Compound; Case; Theory; Remark; Result
amorphous ternary oxide containing gallium and zinc in a mole ratio of 1 to 2; "Zn atom (bonded to 4 O; to 3 O without the defect; 2.68 Å from the defect) at interstitial H (charge -1; as a hydroxyl; nearest metals Ga at 2.4 Å, Zn at 2.5 Å, Zn at 2.5 Å, Zn at 2.7 Å and Zn at 2.7 Å)"; r²SCAN; "such values missed their lab check; a learned potential made the glass; metals trap two of the electrons, and in HSE06 such forms are almost never as stable as charge +1; includes a lasting rearrangement of the glass"; "⁶⁷Zn quadrupolar coupling constant C_Q 24.5 MHz; quadrupolar asymmetry parameter ηQ 0.64"
amorphous InGaZnO_x (In/Ga/Zn molar ratio 2/1/3); "Zn atom (neighbours O at 1.98, 2.02, 2.05 and 2.36 Å; H at 1.72 Å; nearest metal Zn at 2.93 Å; 1.72 Å from the defect) at two interstitial H from a split H2 (charge 0; as one H on metal and a hydroxyl; the metals nearest to either H are Zn at 1.7 Å, Zn at 1.8 Å, Zn at 2.2 Å, In at 2.6 Å and In at 2.8 Å)"; HSE06 on r2SCAN geometries; "such values missed their lab check; a learned potential made the glass"; "⁶⁷Zn quadrupolar coupling constant C_Q -7.5 MHz; quadrupolar asymmetry parameter ηQ 0.42"
amorphous ternary oxide containing indium and zinc in a mole ratio of 1 to 2; "Zn atom (with a share of the trapped electrons; neighbours O at 1.88 and 1.95 Å; nearest metal Zn at 2.44 Å; 2.88 Å from the defect) at an O vacancy holding one H (charge -1; as H on metal; the missing O was bonded to 4 Zn; nearest metals Zn at 1.8 Å, Zn at 1.8 Å, Zn at 2.0 Å, Zn at 2.1 Å and Zn at 2.9 Å)"; LAK on r2SCAN geometries; "such values missed their lab check; a learned potential made the glass; it may ionize in a larger cell; metals trap two of the electrons, and in HSE06 such forms are almost never as stable as charge +1"; "⁶⁷Zn quadrupolar coupling constant C_Q 47.0 MHz; quadrupolar asymmetry parameter ηQ 0.52"
amorphous ternary oxide containing indium and zinc in a mole ratio of 1 to 5; Zn atom (bonded to 4 O at 1.99 to 2.04 Å), quenched sample no. 6, free of defects; LAK on r2SCAN geometries; "such values missed their lab check; a learned potential made the glass"; ⁶⁷Zn quadrupolar coupling constant C_Q -13.2 MHz
amorphous ternary oxide containing indium and zinc in a mole ratio of 1 to 1; Zn atom (bonded to 5 O at 2.00 to 2.17 Å), quenched sample no. 6, free of defects; r2SCAN with semicore states; "such values missed their lab check; a learned potential made the glass; the sign means little, as η is near 1"; ⁶⁷Zn quadrupolar coupling constant C_Q -17.2 MHz
amorphous In-Zn oxide (In:Zn = 2:1); "Zn atom (bonded to 4 O; 3.78 Å from the defect) at an O vacancy holding one H (charge +1; as H on metal; the missing O was bonded to 3 In; nearest metals In at 1.7 Å, In at 2.0 Å, In at 3.3 Å, Zn at 3.5 Å and In at 3.6 Å)"; HSE06 on r2SCAN geometries; "such values missed their lab check; a learned potential made the glass; includes a lasting rearrangement of the glass"; ⁶⁷Zn quadrupolar coupling constant C_Q 17.2 MHz
amorphous InGaZnO_x (In/Ga/Zn molar ratio 1/3/6); "Zn atom (bonded to 4 O; 3.14 Å from the defect) at interstitial H (charge -1; as a hydroxyl; nearest metals Ga at 2.5 Å, Zn at 2.5 Å, In at 3.0 Å, In at 3.0 Å and Ga at 3.0 Å)"; HSE06 on r2SCAN geometries; "such values missed their lab check; a learned potential made the glass; it may ionize in a larger cell; metals trap two of the electrons, and in HSE06 such forms are almost never as stable as charge +1"; ⁶⁷Zn quadrupolar coupling constant C_Q 13.1 MHz
amorphous ternary oxide containing indium and zinc in a mole ratio of 1 to 3; "Zn atom (bonded to 4 O; 3.15 Å from the defect) at an O vacancy holding two H (charge 0; as two H on metals; the missing O was bonded to 4 Zn; nearest metals Zn at 1.7 Å, Zn at 2.0 Å, Zn at 2.5 Å, Zn at 3.1 Å and Zn at 3.4 Å)"; HSE06 on r2SCAN geometries; "such values missed their lab check; a learned potential made the glass; includes a lasting rearrangement of the glass"; ⁶⁷Zn quadrupolar coupling constant C_Q -11.3 MHz
amorphous In-Ga-Zn oxide (In:Ga:Zn = 1:3:2); Zn atom (bonded to 4 O at 1.90 to 2.10 Å), defect-free, quenched sample 6; r2SCAN with semicore states; "such values missed their lab check; a learned potential made the glass"; ⁶⁷Zn quadrupolar coupling constant C_Q 25.1 MHz
amorphous ternary oxide containing gallium and zinc in a mole ratio of 1 to 5; Zn atom (bonded to 4 O at 1.93 to 2.12 Å) (the higher in coupling of 2 such), quenched sample no. 5, free of defects; r2SCAN with semicore states; "such values missed their lab check; a learned potential made the glass"; ⁶⁷Zn quadrupolar coupling constant C_Q 29.7 MHz
amorphous InGaZnO_x (In/Ga/Zn molar ratio 1/4/1); "Zn atom (bonded to 4 O; 3.77 Å from the defect) at an O vacancy (charge 0; the missing O was bonded to 1 In and 2 Ga; nearest metals Ga at 1.8 Å, In at 1.8 Å, Ga at 2.6 Å, Ga at 3.3 Å and Ga at 3.3 Å)"; HSE06 on r2SCAN geometries; "such values missed their lab check; a learned potential made the glass"; ⁶⁷Zn quadrupolar coupling constant C_Q 26.7 MHz
amorphous ternary oxide containing gallium and zinc in a mole ratio of 1 to 1; "Zn atom (bonded to 4 O; 3.07 Å from the defect) at interstitial H (charge +1; as a hydroxyl; nearest metals Ga at 2.4 Å, Ga at 2.5 Å, Ga at 2.6 Å, Zn at 2.9 Å and Zn at 3.1 Å)"; HSE06 on r2SCAN geometries; "such values missed their lab check; a learned potential made the glass; includes a lasting rearrangement of the glass"; ⁶⁷Zn quadrupolar coupling constant C_Q 26.7 MHz
amorphous In-Ga-Zn oxide (In:Ga:Zn = 1:1:4); "Zn atom (bonded to 4 O; 3.72 Å from the defect) at interstitial H (charge -1; as a hydroxyl; nearest metals Zn at 2.3 Å, Zn at 2.7 Å, Zn at 2.7 Å, Ga at 2.8 Å and In at 2.8 Å)"; HSE06 on r2SCAN geometries; "such values missed their lab check; a learned potential made the glass; metals trap two of the electrons, and in HSE06 such forms are almost never as stable as charge +1; includes a lasting rearrangement of the glass"; ⁶⁷Zn quadrupolar coupling constant C_Q -24.6 MHz
amorphous InGaZnO_x (In/Ga/Zn molar ratio 1/1/2); "Zn atom (bonded to 4 O; 2.40 Å from the defect) at interstitial H (charge +1; as a hydroxyl; nearest metals Zn at 2.3 Å, Zn at 2.4 Å, Ga at 2.8 Å, Zn at 3.1 Å and Ga at 3.2 Å)"; LAK on r2SCAN geometries; "such values missed their lab check; a learned potential made the glass"; ⁶⁷Zn quadrupolar coupling constant C_Q 27.4 MHz
amorphous In-Ga-Zn oxide (In:Ga:Zn = 3:1:2); "Zn atom (bonded to 4 O; 3.68 Å from the defect) at interstitial H (charge +1; as a hydroxyl; nearest metals Zn at 2.4 Å, In at 2.5 Å, Zn at 2.7 Å, In at 2.8 Å and Ga at 2.8 Å)"; r²SCAN; "such values missed their lab check; a learned potential made the glass"; "⁶⁷Zn quadrupolar coupling constant C_Q -15.4 MHz; quadrupolar asymmetry parameter ηQ 0.48"
amorphous InGaZnO4 (cooled at 270 K/ps); "Zn atom (bonded to 5 O; to 4 O without the defect; 3.53 Å from the defect) at an O vacancy (charge +2; the missing O was bonded to 1 In, 1 Ga and 1 Zn; nearest metals Zn at 1.9 Å, In at 2.2 Å, Zn at 2.5 Å, Ga at 3.1 Å and Zn at 3.4 Å)"; LAK on r2SCAN geometries; "such values missed their lab check; a learned potential made the glass; includes a lasting rearrangement of the glass"; ⁶⁷Zn quadrupolar coupling constant C_Q -23.6 MHz
amorphous InGaZnO_x (In/Ga/Zn molar ratio 5/1/6); "Zn atom (bonded to 5 O; 3.57 Å from the defect) at interstitial H (charge -1; as H on metal; nearest metals Zn at 1.6 Å, Zn at 1.7 Å, In at 3.1 Å, In at 3.4 Å and Zn at 3.4 Å)"; LAK on r2SCAN geometries; "such values missed their lab check; a learned potential made the glass; usually not the lowest form at this charge; includes a lasting rearrangement of the glass"; ⁶⁷Zn quadrupolar coupling constant C_Q -24.3 MHz
amorphous ternary oxide containing gallium and zinc in a mole ratio of 2 to 1; "Zn atom (bonded to 4 O; to 3 O without the defect; 2.91 Å from the defect) at an O vacancy holding two H (charge 0; as two H on metals; the missing O was bonded to 2 Ga and 1 Zn; nearest metals Ga at 2.0 Å, Zn at 2.0 Å, Ga at 2.3 Å, Ga at 3.2 Å and Ga at 3.2 Å)"; HSE06 on r2SCAN geometries; "such values missed their lab check; a learned potential made the glass"; ⁶⁷Zn quadrupolar coupling constant C_Q -9.3 MHz
amorphous In-Ga-Zn oxide (In:Ga:Zn = 5:1:3); "Zn atom (bonded to 4 O; 3.51 Å from the defect) at an O vacancy with one H 2.5 Å away (charge -1; as H on metal; the missing O was bonded to 2 In, 1 Ga and 1 Zn; the metals nearest to the vacant site are In at 1.8 Å, In at 1.9 Å, In at 2.7 Å, In at 3.3 Å and Ga at 3.6 Å)"; HSE06 on r2SCAN geometries; "such values missed their lab check; a learned potential made the glass; it may ionize in a larger cell; metals trap two of the electrons, and in HSE06 such forms are almost never as stable as charge +1"; ⁶⁷Zn quadrupolar coupling constant C_Q 11.8 MHz